DFT results

Within PBEsol+SOC, Nb substituting for Mg in Mg2SiO4 in I41/amd (1 in 8) (remark: doubtful: the moment doesn't fit the electron count, so bands are partly filled on this k-mesh) is found to have a net μ_spin per cell of 2.877 μB, a largest local spin magnetic moment μ_spin of 1.888 μB and a highest atom-resolved orbital moment mL in absolute value of 0.031 μB.

Within r2SCAN, N substituting for O in a sheet of CrOCl (12.5% N) is found to have a net μ_spin per cell of 23 μB and a largest local spin magnetic moment μ_spin of 2.906 μB.

Within r2SCAN, a neutral F vacancy in SrMn2F6 in P-31m (27-atom cell) is found to have a net μ_spin per cell of 29 μB and a largest local spin magnetic moment μ_spin of 4.434 μB.

Within r2SCAN, the neutral Kr interstitial (Kr_i) in Na2NiFeF7 weberite (44-atom supercell) (remark: not the ground state) is found to have a net μ_spin per cell of 28 μB and a largest local spin magnetic moment μ_spin of 4.266 μB.

Within MS1, a Ge dopant on a Mo site (Ge_Mo) in α-molybdenum(VI) oxide in Pnma, no. 62 (25% Ge doping) is found to have a net μ_spin per cell of 2 μB and a largest local spin magnetic moment μ_spin of 0.840 μB.

A neutral vacancy on the O sublattice (v_O) (site 8 of 10) in TaNbV2O10 in P1, no. 1 (28-atom supercell) was studied in TM, where its net μ_spin per cell equals 1.998 μB and its largest local spin magnetic moment μ_spin equals 0.897 μB.

A P dopant on an O site (P_O) (4-fold site) in lutetium tantalate (LuTaO4) in P2/c, no. 13 (sublattice concentration 1/16) was studied in PBEsol, where its net μ_spin per cell equals 1 μB and its largest local spin magnetic moment μ_spin equals 0.417 μB.

Within PBEsol, Cu substituting for Mg in RbMgCl3 in Pm-3m (1 in 7) is found to have a net μ_spin per cell of 1 μB and a largest local spin magnetic moment μ_spin of 0.531 μB.

Co substituting for Fe in FeZnSn2O6 in R3 (1 in 4) was studied in HSE12, where its net μ_spin per cell equals 15 μB and its largest local spin magnetic moment μ_spin equals 3.572 μB.

A neutral O interstitial in V2OF4 in P-1 (28-atom cell) was studied in PBEsol+U, where its net μ_spin per cell equals 14 μB and its largest local spin magnetic moment μ_spin equals 2.046 μB.

A Co dopant on a Fe site (Co_Fe) in iron trigallide (FeGa3) in P4_2/mnm, no. 136 (sublattice concentration 1/8) was studied in optB88-vdW (remark: doubtful: the moment doesn't fit the electron count, so bands are partly filled on this k-mesh), where its net μ_spin per cell equals 0.854 μB and its largest local spin magnetic moment μ_spin equals 0.338 μB.

A neutral Y antisite on the Ga site (Y_Ga) in YGaI4 in C2/m, no. 12 (36-atom supercell) was studied in r2SCAN+rVV10 (remark: doubtful), where its net μ_spin per cell equals 0.000 μB and its largest local spin magnetic moment μ_spin equals 0.000 μB.

Within r2SCAN+rVV10, a P dopant on an O site (P_O) in double perovskite strontium gallium tantalate in Fm-3m, no. 225 (sublattice concentration 1/18) is found to have a net μ_spin per cell of 1 μB and a largest local spin magnetic moment μ_spin of 0.425 μB.

Within r2SCAN+rVV10, a Ni dopant on a Li site (Ni_Li) (next to 3 Bi) in Li2Ba2SbBi in P-6m2, no. 187 (sublattice concentration 1/8) (remark: doubtful: the run may have ended in a false, metastable or unconverged electronic or spin state) is found to have a net μ_spin per cell of 0.901 μB and a largest local spin magnetic moment μ_spin of 0.653 μB.

A S dopant on an O site (S_O) (site 3 of 3) in gadolinium pyrogermanate (Gd2Ge2O7) in C2/m, no. 12 (sublattice concentration 1/21) was studied in r2SCAN, where its net μ_spin per cell equals 42 μB and its largest local spin magnetic moment μ_spin equals 6.925 μB.

Within r2SCAN, the neutral Ta self-interstitial (Ta_i) in tantalum tetrachloride (TaCl4) in C2/m, no. 12 (40-atom supercell) is found to have a net μ_spin per cell of 1 μB and a largest local spin magnetic moment μ_spin of 0.188 μB.

Within LDA, a neutral vacancy on the Ca sublattice (V_Ca) in portlandite CaH2O2 (45-atom supercell) is found to have a net μ_spin per cell of 2 μB and a largest local spin magnetic moment μ_spin of 0.172 μB.

Within HSE12, Ge substituting for As in Ga4P3As in P2221 (1 in 4) (remark: doubtful) is found to have a net μ_spin per cell of 0.499 μB and a largest local spin magnetic moment μ_spin of 0.102 μB.

Within rMS-RPBEl, a neutral Cl interstitial in Sn2F3Cl in P213 (24-atom cell) is found to have a net μ_spin per cell of 1 μB and a largest local spin magnetic moment μ_spin of 0.380 μB.

An As dopant on a S site (As_S) (site 5 of 5) in Hf2Zr2S5Se3 in P3m1, no. 156 (sublattice concentration 1/15) was studied in PBEsol (remark: doubtful), where its net μ_spin per cell equals 0.123 μB and its largest local spin magnetic moment μ_spin equals 0.058 μB.

An Ir dopant on a Sn site (Ir_Sn) in LN-type zinc metastannate (sublattice concentration 1/8) was studied in r2SCAN+rVV10, where its net μ_spin per cell equals 1 μB and its largest local spin magnetic moment μ_spin equals 0.575 μB.

A neutral Mn antisite on the Cu site (Mn_Cu) in SrCuMnTe3 in P2_1/m, no. 11 (24-atom supercell) was studied in HSE06, where its net μ_spin per cell equals 22 μB and its largest local spin magnetic moment μ_spin equals 4.460 μB.

Within r2SCAN, the neutral H interstitial (H_i) in LaPbSbO6 in P312, no. 149 (27-atom supercell) is found to have a net μ_spin per cell of 1 μB and a largest local spin magnetic moment μ_spin of 0.197 μB.

Within SCAN, a Si dopant on a Se site (Si_Se) (site 1 of 3) in Ag3PSe4 in Pmn2_1, no. 31 (12.5% Si doping) (remark: doubtful) is found to have a net μ_spin per cell of 0.355 μB and a largest local spin magnetic moment μ_spin of 0.076 μB.

Within optB88-vdW, a Ni dopant on a Ta site (Ni_Ta) in wolframite-type indium tantalate (sublattice concentration 1/4) is found to have a net μ_spin per cell of 1 μB and a largest local spin magnetic moment μ_spin of 0.358 μB.

S substituting for I in LaFBrI in R3m (1 in 7) was studied in rVV10 (remark: doubtful: the moment doesn't fit the electron count, so bands are partly filled on this k-mesh), where its net μ_spin per cell equals 0.531 μB and its largest local spin magnetic moment μ_spin equals 0.246 μB.

A neutral vacancy on the S sublattice (V_S) in MnC2N2S2 in P-1, no. 2 (28-atom supercell) was studied in rev-vdW-DF2, where its net μ_spin per cell equals 0.000 μB and its largest local spin magnetic moment μ_spin equals 4.255 μB.

Within r2SCAN+rVV10, a Cl dopant on an O site (Cl_O) (site 4 of 4) in Na4CoO4 in P-1, no. 2 (sublattice concentration 1/16) (remark: not the ground state) is found to have a net μ_spin per cell of 19 μB and a largest local spin magnetic moment μ_spin of 3.063 μB.

A neutral Ca vacancy in LiCaCl3 in R3c (40-atom cell) was studied in PBEsol, where its net μ_spin per cell equals 2 μB and its largest local spin magnetic moment μ_spin equals 0.225 μB.

An Au dopant on a Mg site (Au_Mg) (site 1 of 2) in Mg2Cd6S3Se5 in Cm, no. 8 (sublattice concentration 1/4) was studied in r2SCAN (remark: doubtful: the moment doesn't fit the electron count, so bands are partly filled on this k-mesh), where its net μ_spin per cell equals 0.824 μB and its largest local spin magnetic moment μ_spin equals 0.203 μB.

A Sb dopant on a Hf site (Sb_Hf) in MgV2HfO6 in R3, no. 146 (sublattice concentration 1/4) was studied in r2SCAN, where its net μ_spin per cell equals 17 μB and its largest local spin magnetic moment μ_spin equals 2.022 μB.

Within SCAN+rVV10, the neutral Sb self-interstitial (Sb_i) in Ga5Al2As6Sb in R3m, no. 160 (42-atom supercell) (remark: doubtful: the moment doesn't fit the electron count, so bands are partly filled on this k-mesh) is found to have a net μ_spin per cell of 0.561 μB and a largest local spin magnetic moment μ_spin of 0.112 μB.